Computed values

Task: estimate the DFT-r2SCAN result for double perovskite TaYSr₂O₆.
Answer: C11 245 GPa, C12 116 GPa, C13 92.4 GPa, C22 248 GPa, C23 83.5 GPa and C33 271 GPa

Task: estimate the DFT-HSE06 result for cubic TiCrLaRaO₆ (space group #216).
Answer: calculated smallest direct band-gap energy Eg,dir 3.53 eV and calculated band gap including spin-orbit coupling 3.38 eV